Calculations on one Sr atom on free-standing monolayer 1H-MoSe2 with O in place of one Se of the upper face (where it lands from below) with r²SCAN+rVV10 yield a net Bader charge of Sr of 1.11 e, a Hirshfeld spin moment of Sr of 0.61 μ_B, a net spin moment of 2 μ_B and a r_min(Sr–Se) of 3.02 Å.